DFT results

stannite Cu$_2$ZnSnS$_4$ by HISS -> calculated widest DOS gap near the Fermi level E$_F$ 1.666 eV, calculated HOMO-LUMO gap 1.666 eV
MgHgS$_2$ (No. 33), (100) surface plane, d$_{slab}$ = 10.6 Å by SevenNet-0 (machine-learned potential) -> surface energy γ 0.31 J m-2